DFT results

According to PBE+D3(BJ), BiSbSTe2 in R3m has a V/N of 29.5 Å^3/atom. At the r2SCAN level, TaSi2C3 in I-4m2 shows an E_f of -0.01 eV/atom. According to SCAN, ordered Ge0.25Si0.75O2 in Pmmm, No. 47 (-0.5% uniaxial strain along [001]) has a hole effective mass (harmonic mean over directions) of 1.259 m0. At the Stillinger-Weber (force field) level, ordered Hg0.5Zn0.5S0.5Te0.5 in Pmm2, No. 25 (+1.6% biaxial strain in the (001) plane, other dimensions held) shows a lowest ω_opt(Γ) (< 0 if imaginary) of 83.45 cm⁻¹. At the PET-MAD-S 1.6+D3(BJ) (machine-learned potential) level, ordered AlSe0.75S0.25 in P3m1, No. 156 shows a G_VRH of 23.15 GPa, a polycrystalline Young's modulus (Hill) of 58.06 GPa, a single-crystal elastic constant C11 of 105.4 GPa, a single-crystal elastic constant C12 of 28.73 GPa, a single-crystal elastic constant C13 of 11.76 GPa and a single-crystal elastic constant C33 of 58.85 GPa. At the SCAN level, Zn2AgAl in F-43m shows a V/N of 15.1 Å^3/atom. At the PBEsol level, AuK2As in Cmcm, No. 63 (-2% biaxial strain in the (001) plane) (remark: without LO-TO splitting) shows a top zone-centre optical mode of 220 cm⁻¹. According to MACE-MPA-0 (machine-learned potential), RuNiSi4 in R-3m has a single-crystal elastic constant C44 of 21.35 GPa. According to HSE06, MoSnNa2O6 in R-3, No. 148 has a calculated minimum direct energy gap of 3.829 eV. According to PBEsol, YbGeP2 in P3m1, No. 156 (on the lattice of EuGeP2) (remark: 4f levels left out) has a calculated bandgap energy of 0.00 eV. According to BLYP, NbZr6N7 in R-3m, No. 166 (remark: doubtful: it includes the strain energy of another functional's geometry) has an E_f of -1.53 eV/atom. At the rev-vdW-DF2 level, Al2B2N3Sb in P-6m2 shows a V/N of 14.2 Å^3/atom. At the PBE level, rock-salt hafnium nitride in Fm-3m, No. 225 (remark: without LO-TO splitting) shows a top zone-centre optical mode of 490 cm⁻¹. At the r²SCAN+D3(BJ)-ATM level, ReW3S8 in Pmm2, No. 25 (+2.4% uniaxial strain along [001]) shows a V/N of 18.4 Å^3/atom. According to CHGNet 0.3.0 (machine-learned potential), Ti5CN4 in I4/m (+0.8% biaxial strain in the (001) plane) has a V/N of 9.8 Å^3/atom. According to LDA, Ge4S2SeTe in Pm (-1% biaxial strain in the (001) plane) has an energy difference ΔE with respect to the unstrained lattice of 1.720 meV/atom and an average in-plane stress (tensile positive) of -1.163 GPa.